Computed values

Compound  Symmetry  Method  Remark  Result
monoclinic Na3ErY2S6  C2/m  DFT-r2SCAN  -  hole mass along the a-axis 0.82 m₀; m_h* (∥ b) 0.83 m₀; hole effective mass m_h* normal to the (001) plane 2.5 m₀
Sc2Cr2Ge2C  I4/mmm  DFT-r2SCAN  -  max. atomic-sphere spin moment m_s 2.12 Bohr magnetons; energy difference E_non-AM − E_AM between the most stable non-altermagnetic and altermagnetic orders -101 meV per magnetic atom
C4H8F4MoN2O4Zn  P3121  r²SCAN+rVV10  -  average Bader charge of F -0.73 e
tetragonal CeNiRuGe2  P4/nmm  DFT-r2SCAN  -  NN Ni–Ge separation 2.38 Å; NN Ru–Ge separation 2.46 Å; NN Ce–Ge separation 3.18 Å
orthorhombic Ti4V3Ni5  Amm2  DFT-r2SCAN  -  Ti 3d PDOS at E_F (states/eV/Ti atom) 1.08; V 3d PDOS at E_F (states/eV/V atom) 1.05; Ni 3d PDOS at E_F (states/eV/Ni atom) 0.63
Al5Sb3Se3  Pmm2  r²SCAN+rVV10  -  K_0 40 GPa
Rb3Br2Cl  Immm  DFT-HSE06  -  calculated E_g 5.66 eV
orthorhombic ZnBeTe2  Pmc2_1  r²SCAN+rVV10  -  calculated smallest direct band-gap energy E_g,dir 2.31 eV; calculated band gap including spin-orbit coupling 1.73 eV
orthorhombic Ni5CuGa6  Cmmm  DFT-r2SCAN  -  volume per atom 12.1 Å³ per atom
tetragonal ScRu4ZnGa2  P4/mmm  DFT-r2SCAN  -  imaginary part of the interband dielectric function at 3 eV 14; imaginary part of the interband dielectric function at 5 eV 8.6
tetragonal Sr2Eu2Bi2O  I4/mmm  r²SCAN+rVV10  -  real part of the dielectric constant at a wavelength of 633 nm 9.7; absorptive part ε_2 of the complex permittivity for 633 nm light 5.1
Y2CoNi  Amm2  DFT-r2SCAN  -  logarithmic derivative of the magnetic moment with respect to volume 1.32; inverse volume compressibility 66.2 GPa
tetragonal TiTaPd  P4/nmm  DFT-r2SCAN  -  Ti 3d PDOS at E_F (states/eV/Ti atom) 0.70; Ta 5d PDOS at E_F (states/eV/Ta atom) 0.95; Pd 4d PDOS at E_F (states/eV/Pd atom) 0.16
triclinic FeRhSb4  P-1  DFT-r2SCAN  -  calculated band gap including spin-orbit coupling 0.00 eV
monoclinic HfZrTiNiPd3As4  Pm  DFT-r2SCAN  -  As 4p PDOS at E_F (states/eV/As atom) 0.062
orthorhombic Pd5Bi2  Cccm  DFT-r2SCAN  -  calculated band gap including spin-orbit coupling 0.00 eV
cubic Ba2ZnTcO6  Fm-3m  DFT-r2SCAN  -  magnetic moment on the technetium atom 0.59 Bohr magnetons
tetragonal LaPd9Sn2  P4/mmm  DFT-r2SCAN  -  real part of the dielectric constant at a wavelength of 633 nm -1.6; absorptive part ε_2 of the complex permittivity for 633 nm light 27
trigonal FrIn(SeO4)2  P-3  DFT-r2SCAN  -  volume per atom 18.1 Å³ per atom
double perovskite Ba2YSbO6  -  DFT-r2SCAN  -  highest O NQR frequency 1.21 MHz
monoclinic ZnP2S6  C2/c  DFT-r2SCAN  -  G-modulus 19.7 GPa; modulus of elasticity 48.1 GPa; Poisson's ratio 0.22; density ρ 2.67 g cm⁻³; inverse volume compressibility 28.1 GPa; universal elastic anisotropy (A_U) 0.86
monoclinic K2PmPuTe4  P2/m  r²SCAN+rVV10 shifted to the HSE06 gap  4f levels left out  calculated absorption threshold measured from the band-gap energy 0.17 eV; direct absorption onset at α = 10 μm⁻¹ 2.69 eV; direct-transition absorption coefficient α(589 nm) 1.6 per μm; ideal solar conversion efficiency of a 0.5 micron thick PV cell without phonon-assisted absorption 20.3 %
trigonal KGeIO6  P312  DFT-r2SCAN  -  average Bader charge of K 0.90 e; average Bader charge of Ge 2.53 e; average Bader charge of I 3.60 e; average Bader charge of O -1.17 e
Li6USe6  R-3m  r²SCAN+rVV10  -  NN Li–Se separation 2.55 Å; NN U–Se separation 2.69 Å
orthorhombic NiGeS  Pca2_1  DFT-r2SCAN  -  m_h* (∥ b) 0.31 m₀; effective mass of holes in the c direction 0.78 m₀; hole mass along the a-axis 0.99 m₀
monoclinic La2FePdO6  C2/m  r²SCAN+U  -  band-gap shift per unit pressure -31.2 meV/GPa; calculated V(dE_g/dV) 4.91 eV; calculated derivative of the smallest direct gap with respect to ln V 4.71 eV; logarithmic derivative of the magnetic moment with respect to volume 0.23; inverse volume compressibility 158 GPa
BaAl4O7  Pmn21  DFT-r2SCAN  -  effective mass of electrons 0.42 m₀
tetragonal ScTaFe2  P4/mmm  DFT-r2SCAN  -  DOS at the Fermi level (SOC included) 0.30 per eV per atom; E_coh (SOC) 5.21 eV per atom
orthorhombic Mn2OF3  Pnma  r²SCAN+U  -  m_h* (∥ b) 2.8 m₀; hole mass along the a-axis 29 m₀
orthorhombic Sc3C2F  Immm  DFT-r2SCAN  -  reflectance (λ = 450 nm) 30 %; reflectance (λ = 550 nm) 33 %; reflectance (λ = 633 nm) 34 %; reflectance (λ = 650 nm) 34 %
Zr3Ir2PdIn2Al  Amm2  DFT-r2SCAN  -  mean atoms-in-molecules (AIM) basin volume for Zr 14.0 Å^3; mean atoms-in-molecules (AIM) basin volume for Ir 26.8 Å^3; mean atoms-in-molecules (AIM) basin volume for Pd 23.3 Å^3; mean atoms-in-molecules (AIM) basin volume for In 19.8 Å^3; mean atoms-in-molecules (AIM) basin volume for Al 8.4 Å^3
tetragonal La4FeRu3As4O4  P-4m2  DFT-HSE06  -  calculated E_g 0.00 eV